Task: estimate the binary-encounter-Bethe (BEB) theory on Hartree-Fock orbitals with an ωB97M-V threshold result for gaseous SbCl3(NH3) (name: amminetrichloroantimony) (remark: not checked against measurements).
Answer: electron-impact TICS at 10 eV 0.0424 Å², electron-impact TICS at 12 eV 0.437 Å², electron-impact TICS at 15 eV 2.46 Å², electron-impact TICS at 20 eV 6.41 Å², electron-impact TICS at 30 eV 11.7 Å² and electron-impact TICS at 50 eV 15.8 Å²

Task: estimate the r²SCAN result for an O vacancy decorated with H and F near the interface of amorphous HfO₂ on amorphous InGaZn₄O₇ (d_int = 0.6 Å (in a-InGaZn₄O₇, from interface #1)) (remark: one site in one model; a nearby site is lower; a lower state of another sort isn't counted; includes a wider rearrangement of the stack; a lower structure may be missing; not checked against measurements).
Answer: binding energy (positive if bound) relative to a free H atom and a free F atom (charge +2 before and after) 8.40 eV, binding energy (positive if bound) relative to a free H atom and a free F atom (Fermi level at the VBM of amorphous InGaZn4O7) 8.40 eV, binding energy (positive if bound) relative to a free H atom and a free F atom (Fermi level at mid-gap of amorphous InGaZn4O7) 8.40 eV and binding energy (positive if bound) relative to a free H atom and a free F atom (Fermi level at the CBM of amorphous InGaZn4O7) 8.40 eV

Task: estimate the HISS + transition-state theory with r²SCAN prefactors result for O vacancy in amorphous In–Ga–O with a cation ratio In:Ga of 1:5 (sample #4, 180 atoms) (remark: a learned potential made the glass; not checked against measurements; corrected for the glass's own relaxation).
Answer: log10 of the defect diffusion coefficient in cm²/s at 100 °C, with the Fermi level at the CBM and trapping at charge 0 -32.5, log10 of the defect diffusion coefficient in cm²/s at 200 °C, with the Fermi level at the CBM and trapping at charge 0 -25.7, log10 of the defect diffusion coefficient in cm²/s at 300 °C, with the Fermi level at the CBM and trapping at charge 0 -21.3 and log10 of the defect diffusion coefficient in cm²/s at 400 °C, with the Fermi level at the CBM and trapping at charge 0 -18.2

Q: What does HSE06-D3(BJ)//r²SCAN+rVV10 give for the reaction SiH2Cl* + H* → SiH2* + HCl(g) (elimination from an adsorbed fragment; the group's Cl leaves with the other site's H, and its Si atom bonds to that site) at neighbouring atoms of two dimers in one row (Si-SiH2Cl and Si-H) on otherwise H-passivated Si(001)-2×1 surface (2.36 nm² surface cell) (remark: not checked against measurements)?
A: The activation barrier from the start of the path is 2.92 eV, the Eb,rev referenced to the adsorbed products is 1.07 eV and the overall activation energy, largest rise from any state to a later one, with desorption included is 2.92 eV.

Q: What does r²SCAN give for a pair made of F replacing O and H at an interstitial site in baddeleyite-type HfO₂ (O site, CN = 3 (Hf), d_avg = 2.08 Å, M = 1 μB (q = +1), 0 μB (q = 0), metastable at q = 0) (remark: one charge is never the lowest (negative U); such energies were too low in their lab check)?
A: The vertical photoionization energy for electron emission from charge state 0 is 0.54 eV.

Task: estimate the rev-vdW-DF2 result for O₃(ads) on clean W(110) (coverage 0.88 per nm², reacted: split into 3 × O (on W), 2 O-O bonds opened).
Answer: d_min(O_ads-W_surf) 2.04 Å

Task: estimate the r²SCAN+rVV10 result for the reaction B2H6(g) → BH3* + BH3(g) (dissociative adsorption; one BH3 stays on the Ge atom) at the two atoms of one dimer (bare Ge and bare Si) on otherwise H-passivated Ge(001)-2×1 surface (2.56 nm² surface cell) (remark: the saddle covers only part of the step).
Answer: R(B-Ge) in the transition-state geometry, new bond 2.57 Å, TS bond length of the B–B bond that is cleaved 1.84 Å, R(B-H) in the transition-state geometry, shorter of the two bonds broken 1.33 Å, R(B-H) in the transition-state geometry, longer of the two bonds broken 1.64 Å and lower bound on ν_imag at the transition state 290 1/cm

Task: estimate the ωB97X-D3(BJ) result for gaseous SnH2(tBu)⁻ (singlet, anion of: (tert-butyl)dihydridotin).
Answer: q_Hirshfeld(Sn) -0.22 e, Hirshfeld charge q per single-atom H ligand on the central Sn -0.18 e and Hirshfeld charge of the tBu ligand -0.41 e

Task: estimate the r²SCAN+rVV10//rev-vdW-DF2 result for the reaction HN(CH3)2* → N(CH3)2* + H* on Si-terminated ZrSi2(021) (axes c < a < b) (remark: the same calculation in rev-vdW-DF2 missed its lab check).
Answer: activation energy from the adsorbed reactant 0.83 eV and ETS − E(gas-phase reactant) -0.37 eV

Q: What does PBEsol ΔSCF on r²SCAN+rVV10 geometries give for an N atom (in C8H26N4Sn; bonded to H, 2 C and Sn; donating an H bond to O) of reacted Sn(NMe2)4 (turned into C8H26N4Sn (with H2 from the slab, on O)) on (0001) surface of α-quartz (SiO₂) with 9.7 geminal silanol groups per nm² (coverage = 0.70/nm2) (remark: not checked against measurements; other products may be lower)?
A: The N 1s core-level shift (CLS) referenced to N with 2 C and one Sn as bonded neighbors in the isolated Sn(NMe2)4 molecule is 1.96 eV.

Q: What does transition-state theory on rev-vdW-DF2//r²SCAN+rVV10 give for MoO2Cl2 adsorbed on a full inhibitor layer of (diethylamino)trimethylsilane (bound by SiMe3(NEt2) → C4H10N* + SiC3H9*; 1.3 per nm²) on bare Mo(110) surface (1.54 nm² supercell) (remark: not checked against measurements; with estimated vibrations)?
A: The molecular desorption activation energy from the local Arrhenius slope at 400 °C is 0.88 eV, the log10 k_des (k_des in s⁻¹) for desorption of the intact molecule at 250 °C is 9.6, the log10 k_des (k_des in s⁻¹) for desorption of the intact molecule at 400 °C is 11.6 and the log10 k_des (k_des in s⁻¹) for desorption of the intact molecule at 550 °C is 12.8.

Task: estimate the PBEsol on r²SCAN+rVV10 geometries result for rutile TiO2 with 2 Bi for Ti and 1 O vacancy in 8 formula units (lowest arrangement found, stress-free, space group Cm, the ideal rutile cell's axes a ≤ b) (remark: not checked against measurements).
Answer: a-axis Born effective charge averaged over the O atoms -2.67 e, bb component of the Born effective charge tensor averaged over O sites -2.67 e and mean Z*cc(O) -3.22 e

Task: estimate the ωB97M-V//ωB97X-D3(BJ) result for gaseous W(CO)5(OH2) (name: aquapentacarbonyltungsten).
Answer: C 2p AO contribution to the excess-electron MO (fragmented anion) 42 %, O 2p AO contribution to the excess-electron MO (fragmented anion) 21 %, W 5d AO contribution to the excess-electron MO (fragmented anion) 19 %, W 6s AO contribution to the excess-electron MO (fragmented anion) 4 %, portion of the attached electron's MO in the fragmented anion not spanned by the occupied free-atom shells 7 % and square root of the mean-square radius of the fragmented anion's excess-electron orbital 2.2 Å

Task: estimate the CCSD(T)//ωB97X-D3(BJ) result for Cl atom loss from gaseous MoHCl₂ to form MoHCl (remark: not checked against measurements).
Answer: bond dissociation energy at 0 K 3.92 eV

Task: estimate the RPBE//rev-vdW-DF2 result for an adlayer of CH3 on Ni-terminated δ-Ni2Si(100) (axes b < a < c) (1.05 nm² cell) (remark: not checked against measurements).
Answer: average adsorption energy per adsorbate at a coverage of 9.6 nm⁻² (negative if bound) -1.13 eV

Task: estimate the r²SCAN result for an O atom (bonded to 2 In and 2 Zn; 3.32 Å from the defect) at interstitial H (charge +1; as a hydroxyl; nearest metals In at 2.3 Å, Zn at 2.5 Å, In at 2.6 Å, Zn at 3.0 Å and In at 3.1 Å) in amorphous oxide with a metal composition of In:Ga:Zn = 2:1:3 (remark: such values missed their lab check; a learned potential made the glass).
Answer: oxygen-17 quadrupolar coupling C_Q -1.92 MHz and quadrupolar asymmetry parameter ηQ 0.77